PET-OMat-S (machine-learned potential) predicts that Ge4MoV in C2/m has a VRH shear modulus G of 112.5 GPa, an E_VRH of 268.0 GPa, a frequency of the highest optical mode at Γ in the computed cell of 259.5 1/cm, a Poisson's ratio (Voigt–Reuss–Hill average) of 0.191, a longitudinal acoustic velocity (polycrystalline average) of 6.068 km/s and a polycrystalline transverse sound velocity of 3.752 km/s. MACE-MPA-0 (machine-learned potential) gives VHfCN in P4/nmm a VRH shear modulus G of 128.0 GPa, an E_VRH of 329.9 GPa, an elastic modulus C11 of 514.0 GPa, an elastic modulus C12 of 220.9 GPa, an elastic modulus C13 of 132.4 GPa and an elastic modulus C33 of 387.1 GPa. Stillinger-Weber (force field) gives Hg5Se2Te3 in R3m a VRH shear modulus G of 15.73 GPa, an E_VRH of 42.32 GPa, an elastic modulus C11 of 68.71 GPa, an elastic modulus C12 of 35.46 GPa, an elastic modulus C13 of 32.75 GPa and an elastic modulus C33 of 71.09 GPa. DFT-LDA gives K2Li2SeTe in P4mm a VRH shear modulus G of 15.76 GPa, an E_VRH of 39.58 GPa, an elastic modulus C11 of 52.94 GPa, an elastic modulus C12 of 10.61 GPa and an elastic modulus C13 of 18.65 GPa. PET-MAD-S 1.6 (machine-learned potential) predicts that Ga3In2P4Sb in R3m has a VRH shear modulus G of 35.16 GPa, an E_VRH of 89.35 GPa, an elastic modulus C11 of 115.0 GPa, an elastic modulus C12 of 40.95 GPa, an elastic modulus C13 of 34.98 GPa and an elastic modulus C33 of 133.2 GPa. GGA-PBEsol gives O6Rb4SSe in P3m1 a VRH shear modulus G of 7.24 GPa, an E_VRH of 19.85 GPa, an elastic modulus C11 of 44.95 GPa, an elastic modulus C12 of 22.75 GPa, an elastic modulus C13 of 17.14 GPa and an elastic modulus C33 of 32.39 GPa. PET-OMat-S (machine-learned potential) gives CaPb2SSe2SrTe in Pm a VRH shear modulus G of 24.22 GPa, an E_VRH of 60.98 GPa, a frequency of the highest optical mode at Γ in the computed cell of 193.3 1/cm, an E_mix (ref. SrCaPb2TeS3 and SrCaPb2TeSe3, both Pm) of -11.60 meV per atom, a Poisson's ratio (Voigt–Reuss–Hill average) of 0.259 and a longitudinal acoustic velocity (polycrystalline average) of 3.560 km/s. SevenNet-l3i5 (machine-learned potential) predicts that AgAlI6Rb2 in Fm-3m has a VRH shear modulus G of 6.97 GPa, an E_VRH of 18.64 GPa, an elastic modulus C11 of 29.54 GPa, an elastic modulus C12 of 13.87 GPa, an elastic modulus C44 of 6.45 GPa and a Poisson's ratio (Voigt–Reuss–Hill average) of 0.337. PET-MAD-S 1.6 (machine-learned potential) gives MoSi2Ta5 in P-4m2 a VRH shear modulus G of 100.2 GPa, an E_VRH of 254.0 GPa, an elastic modulus C11 of 331.4 GPa, an elastic modulus C12 of 100.1 GPa, an elastic modulus C13 of 102.9 GPa and an elastic modulus C33 of 369.5 GPa. GGA-PBEsol predicts that Al3B2InSb6 in P3m1 has a VRH shear modulus G of 27.01 GPa, an E_VRH of 70.04 GPa, an elastic modulus C11 of 86.72 GPa, an elastic modulus C12 of 42.25 GPa, an elastic modulus C13 of 31.11 GPa and an elastic modulus C33 of 141.0 GPa. PET-MAD-S 1.6+D3(BJ) (machine-learned potential) predicts that AgRhSe2 in R3m has a VRH shear modulus G of 19.12 GPa, an E_VRH of 53.53 GPa, an elastic modulus C11 of 114.5 GPa, an elastic modulus C12 of 61.83 GPa, an elastic modulus C13 of 80.12 GPa and an elastic modulus C33 of 150.8 GPa. GGA-PBEsol gives RbLiSO4 in F-43m a VRH shear modulus G of 14.34 GPa, an E_VRH of 38.58 GPa, an elastic modulus C11 of 49.93 GPa, an elastic modulus C12 of 37.39 GPa and an elastic modulus C44 of 24.70 GPa.